crystal & space group & method & remark & formation enthalpy [eV/atom] \\
\hline
potassium copper niobium selenide (K2CuNbSe4) & Fddd, no. 70 & PET-MAD-S 1.6 (machine-learned potential) & - & -1.12 \\
HfZr5In8 & Cmmm & DFT-PBEsol & - & -0.18 \\
Al2GaPdRh2Hf3 & Amm2, no. 38 & DFT (LDA) & doubtful: it includes the strain energy of another functional's geometry & -0.84 \\
intermetallic Cu8GaAl2 & P-1, no. 2 & DFT (LDA) & doubtful: it includes the strain energy of another functional's geometry & -0.17 \\